Computed values

With r2SCAN meta-GGA, we obtain for cubic NiIrZnIn in F-43m, no. 216 an avg. Bader charge (Ni) of -0.05 e, an avg. Bader charge (Ir) of -1.12 e, an avg. Bader charge (Zn) of 0.46 e and an avg. Bader charge (In) of 0.71 e.
With r2SCAN meta-GGA, we obtain for orthorhombic Y3RhSe2 in Immm, no. 71 an avg. Bader charge (Y) of 1.73 e, an avg. Bader charge (Rh) of -2.22 e and an avg. Bader charge (Se) of -1.49 e.